ωB97X-D3(BJ) run on the gas-phase addition MoO2Cl2 + GeH4 → Mo(GeH3O)(OH)Cl2 finished: Hirshfeld charge on the Mo in the first reactant = 0.89 e, H-Ge distance (reacting bond in the second reactant) = 1.53 Å, H-Ge Mayer bond order (reacting bond in the second reactant) = 0.96
ωB97X-D3(BJ) run on gas-phase reaction MoO2(acac)2 + SiH(NH2)3 → MoH(O)(OSi(NH2)3)(acac)2, second reactant: a molecular model of a hydride on nitride; surface modeled: silicon nitride; acac: acetylacetonate finished: Hirshfeld charge on the Mo in the first reactant = 0.93 e, Si-H distance (reacting bond in the second reactant) = 1.49 Å, Si-H Mayer bond order (reacting bond in the second reactant) = 0.95, Hirshfeld charge on the Si in the second reactant = 0.42 e